Calculated properties

Calculations on As on Ga's site with added H near the interface of Al2O3 on cation-terminated In0.5Ga0.5As(001) (3.1 Å into the In0.5Ga0.5As from interface 1, the upper cation-terminated (001) face of In0.5Ga0.5As against Al2O3) with DFT (r2SCAN) (remark: one site in one model; the passivant doesn't stay bonded at the defect; this method missed its lab check) yield an As-H bond distance, charge state +1 of 1.524 Å, a harmonic As-H stretch wavenumber, charge state +1 of 1958 cm^-1, an anharmonic arsenic-hydrogen stretching wavenumber, charge +1 of 1824 cm^-1, a harmonic As–deuterium stretch wavenumber, q = +1 of 1394 cm^-1 and an anharmonic As-D stretch wavenumber at charge state +1 of 1324 cm^-1.